At the HSE06 hybrid DFT level, the (010) surface plane of double perovskite MgLa$_2$RhO$_6$ (8.4 Å thick film) (remark: doubtful: this k-mesh is coarse for a metal) shows an ionization potential (IP) of 6.18 eV.
According to optB86b-vdW, a $\mathrm{W_{Y}}$ center (17-fold site) in tetragonal YSi$_3$ (space group I4/mmm, tetragonal) (site fraction 1/8) has a density of electronic states g(E) within roughly 0.4 eV on either side of the Fermi level of 0.397 states/eV per atom.
At the N12 level, orthorhombic Ca$_3$TaN$_3$ (space group Cmcm, orthorhombic) (remark: doubtful: it includes the strain energy of another functional's geometry) shows an E$_{form}$ of -0.87 eV per atom.
At the DFT (PBEsol) level, tetragonal Cs$_3$ReO$_4$ (space group I$\bar{4}$2m, tetragonal) shows a Debye temperature derived from elastic moduli of 161.0 K.
At the MACE-MPA-0 (machine-learned potential) level, a neutral Nb vacancy in NbWCr2 (space group P4/mmm) (32-atom cell, from the pure elements) shows an energy of formation of 3.55 eV.
At the HSE12s level, a two-dimensional (2D) nanosheet of monoclinic Hf$_2$Ti$_2$SnS$_{10}$ (space group C2/m, monoclinic) (1 layer thick) shows an average electron effective mass of 0.45 m₀.
At the r2SCAN+SOC level, Zr5Mo (space group P4/mmm) shows a density of electronic states g(E) within roughly 0.2 eV on either side of the Fermi level of 1.497 states/eV per atom.
According to DFT-LDA, a Ba_Rb center in vacancy-ordered double perovskite Rb2PdI6 (on 1 of 8 sublattice sites) (remark: doubtful) has a substitutional energy of -2.76 eV.
According to r2SCAN meta-GGA, the (001) surface plane of orthorhombic Zr$_6$Ru$_5$Pd (space group Immm, orthorhombic) (6.9 Å thick film) has a mean nearest-neighbor separation of 2.760 Å, a geometric slab thickness excluding atomic radii of 4.733 Å and a shortest interatomic contact of 2.691 Å.
At the r2SCAN+SOC level, a $\mathrm{Sr_{i}}^{0}$ center in orthorhombic Sr$_3$Pd$_4$Sb$_4$ (space group Immm, orthorhombic) (pure-element reservoirs, 33-atom supercell) (remark: doubtful: it includes the strain energy of another functional's geometry) shows an energy of formation of 1.18 eV.
At the TASK level, the (110) surface plane of triclinic FrGaSSe (space group P$\bar{1}$, triclinic) (10.6 Å thick film) shows a calculated minimum direct band gap of 4.073 eV.
According to PBEsol+SOC, tetragonal FeCo$_3$Ga$_2$ (space group P4/mmm, tetragonal) has a net spin moment of 0.87 μB per atom.